DFT results

Calculations on Zn4B6O12Te (I-43m) with r²SCAN yield a distance to the next valence band of 0.00 eV.
With r²SCAN, we obtain for Lu(BH4)3 (Fm-3c) a distance to the next valence band of 0.00 eV.
Calculations on KTl2BS3 (P2_1/m) with r2SCAN+rVV10 yield a distance to the next valence band of 0.39 eV.
With r2SCAN+rVV10, we obtain for C8H14Cl2Cu2N4S2 (P2_1/c) a distance to the next valence band of 0.00 eV.
Calculations on Ba2CaAs2 (P21/c) with r2SCAN+rVV10 yield a distance to the next valence band of 0.00 eV.
Calculations on Rb2K2OCl2 (I4/mmm) with r2SCAN+rVV10 yield a distance to the next valence band of 0.00 eV.
With r2SCAN+rVV10, we obtain for Ba3SiBr2 (C2/m) a distance to the next valence band of 0.12 eV.
Calculations on Ba3LaInSe6 (R-3c) with r2SCAN+rVV10 yield a distance to the next valence band of 0.00 eV.
With r²SCAN, we obtain for Rb2Sn(PO4)2 (P-3) a distance to the next valence band of 0.00 eV.
Calculations on Hf3GeO8 (I-42m) with r²SCAN yield a distance to the next valence band of 0.00 eV.
Calculations on hcp YH3 (P6_3cm) with r²SCAN yield a distance to the next valence band of 1.66 eV.
With r2SCAN+rVV10, we obtain for HgGaSBr (P3m1) a distance to the next valence band of 2.25 eV.
Calculations on CsNF6 (R-3m) with r²SCAN yield a distance to the next valence band of 0.00 eV.
Calculations on Rb2LiSbF6 (Fm-3m) with r²SCAN yield a distance to the next valence band of 2.89 eV.
Calculations on CsSrPrBr6 (P-31c) with r2SCAN+rVV10 yield a distance to the next valence band of 0.00 eV.
With r2SCAN+rVV10, we obtain for LuBiSe3 (R3m) a distance to the next valence band of 0.43 eV.